## Ta2WMo2 in Cm, (010) surface, 9.1 Å film
DFT-PBE results
mean NN distance: 2.697 Å
slab thickness between the outermost nuclei: 6.810 Å
minimum interatomic distance: 2.662 Å

## SnSTe in P3m1, sheet, 2 layers
r²SCAN+D3(BJ) results
mean NN distance: 2.727 Å
thickness t measured between outermost atomic centres: 9.803 Å
average interlayer distance d: 6.706 Å

## CuAl3 in Pm-3m, (111) surface, 9.0 Å film
DFT-r2SCAN results
mean NN distance: 2.671 Å
slab thickness between the outermost nuclei: 6.749 Å
minimum interatomic distance: 2.631 Å

## (11-20)-oriented rhombohedral CsGeBr3 surface in No. 160, 8.0 Å slab
DFT-PBE results
mean NN distance: 2.773 Å
slab thickness between the outermost nuclei: 7.151 Å
minimum interatomic distance: 2.513 Å

## TiMoN2O2 in C2/m, (001) surface, 6.3 Å film
DFT-PBEsol results
mean NN distance: 1.828 Å
slab thickness between the outermost nuclei: 4.553 Å
minimum interatomic distance: 1.718 Å

## (11-20)-oriented rhombohedral CdMnSSe surface in No. 160, 3.8 Å slab
DFT-PBEsol results
remark: not the ground state
mean NN distance: 2.419 Å
slab thickness between the outermost nuclei: 2.652 Å
minimum interatomic distance: 2.339 Å

## (100)-oriented orthorhombic B3Sb2As surface in No. 44, 5.4 Å slab
DFT-r2SCAN results
mean NN distance: 2.119 Å
slab thickness between the outermost nuclei: 4.112 Å
minimum interatomic distance: 2.027 Å

## (11-20)-oriented rhombohedral Cd3HgSeTe3 surface in No. 160, 11.3 Å slab
DFT-PBEsol results
mean NN distance: 2.720 Å
slab thickness between the outermost nuclei: 9.737 Å
minimum interatomic distance: 2.586 Å

## (010)-oriented marcasite FeS2 surface, 10.8 Å slab
DFT-PBE results
remark: doubtful
mean NN distance: 2.192 Å
slab thickness between the outermost nuclei: 9.482 Å
minimum interatomic distance: 2.114 Å

## NbVO5 in Cm, (010) surface, 7.4 Å film
DFT-r2SCAN results
mean NN distance: 1.734 Å
slab thickness between the outermost nuclei: 6.343 Å
minimum interatomic distance: 1.609 Å

## (11-20)-oriented hexagonal TiSiC2 surface in No. 186, 4.9 Å slab
DFT-PBE results
mean NN distance: 1.881 Å
slab thickness between the outermost nuclei: 3.404 Å
minimum interatomic distance: 1.803 Å

## (110)-oriented bcc Fe surface, 9.8 Å slab
DFT-PBEsol results
mean NN distance: 2.406 Å
slab thickness between the outermost nuclei: 7.860 Å
minimum interatomic distance: 2.405 Å

## InGaSe2 in R3m, sheet, 2 layers
PBE+D3(BJ) results
mean NN distance: 2.573 Å
thickness t measured between outermost atomic centres: 13.28 Å
average interlayer distance d: 8.154 Å

## monoclinic HfPtSSe3 in No. 6, freestanding sheet, 1L
PBE+D3(BJ) results
mean NN distance: 2.502 Å
thickness t measured between outermost atomic centres: 3.297 Å
unit-cell edge length a: 3.673 Å
cell length b: 6.059 Å

## (11-20)-oriented hexagonal Ag2O surface, 12.8 Å slab
DFT-PBE results
mean NN distance: 2.287 Å
slab thickness between the outermost nuclei: 11.14 Å
minimum interatomic distance: 2.248 Å

## rhombohedral GaSbTe3 in No. 160, freestanding sheet, 3 ML
PBE+D3(BJ) results
mean NN distance: 2.897 Å
thickness t measured between outermost atomic centres: 26.57 Å
average interlayer distance d: 9.766 Å